HSE06 gives a (110)-oriented surface of FeCo4 (space group I4/m) (13.2 Å film) a work function of 3.87 eV.

r2SCAN predicts that a thin film exposing the (001) face of ZrGe3 (about 10 Å thick, with Y for the outermost Zr) has a work function of 4.00 eV.

r2SCAN+rVV10 gives a (10-11)-oriented surface of V4Cr (space group R-3m) (3.4 Å film) a work function of 3.76 eV.

PET-OMat-S+D3(BJ) (machine-learned potential) predicts that a neutral Ga vacancy (VGa) (site 2 of 2) in Zn3Ga2Ge3N8 (space group P-4) (32-atom cell, from the pure elements) has a formation energy of 6.49 eV.

HSE06 gives the (101) surface of Fe4Rh5Cu (space group P4/mmm) (11.7 Å film) a density of states within about 0.2 eV of the Fermi level of 0.190 states/eV per atom, a spin polarisation near the Fermi level of -5.04 % and a largest spin moment on one atom of 3.709 μB.

TASK gives Ba8Sr4O11N (space group C2) a largest spin moment on one atom of 0.627 μB.

r2SCAN gives Pb substituting for Si (next to 3 Ge and 1 Sn) in Sn5Ge4Si3 (space group P3m1) (1 in 9) a lattice constant a of 4.242 Å, a lattice constant c of 21.17 Å, a mean distance from the doped site to its 4 nearest neighbours of 2.802 Å and a change in volume per atom of 1.878 %.

PBEsol predicts that Al3AsSb2 (space group P6_3mc) has a lowest optical phonon at the zone centre (negative if imaginary) of 32.38 cm⁻¹.

GAM predicts that a Mo-on-Cu substitution (MoCu) in spinel GeCu2O4 (1 in 8) (remark: doubtful: the moment doesn't fit the electron count, so bands are partly filled on this k-mesh) has a calculated widest gap near the Fermi level of 0.490 eV and a calculated gap between filled and empty levels of 0.000 eV.

vdW-DF-cx predicts that a (100)-oriented surface of Rb2MgCl2Br2 (space group I4/mmm) (5.0 Å film) (remark: doubtful: it includes the strain energy of another functional's geometry) has a surface energy of 0.32 J/m2.

PBEsol predicts that the (100) surface of Y2Ge5 (space group Pmmn) (7.8 Å film) has a work function of 3.63 eV.

optB88-vdW predicts that a neutral Sn vacancy (VSn) in BaAu2AlSn (space group P4/nmm) (30-atom cell) has a density of states within about 0.4 eV of the Fermi level of 0.481 states/eV per atom.

r2SCAN+D4 predicts that a (110)-oriented surface of CaC2-type cerium dicarbide (10.5 Å film) (remark: doubtful: the average over energy may be far from the value at the Fermi level itself, and can even change the other way) has a density of states within about 0.2 eV of the Fermi level of 1.711 states/eV per atom.

HSE06 predicts that a (110)-oriented surface of inverse Heusler Fe2CoGe (4.0 Å film) (remark: doubtful) has a density of states within about 0.2 eV of the Fermi level of 0.194 states/eV per atom and a spin polarisation near the Fermi level of -5.54 %.

HSE06 predicts that neutral Nb on the Co site (NbCo) in Nb2RhCo (space group P4/mmm) (32-atom cell, from the pure elements) (remark: doubtful: it includes the strain energy of another functional's geometry) has a formation energy of -0.06 eV.

r2SCAN gives a neutral Sb vacancy (5-fold site) in HfSb2 (space group P4/nmm) (24-atom cell) a mean outward shift of the defect site's first shell of neighbours of 0.156 Å and a largest shift of a host atom of 0.210 Å.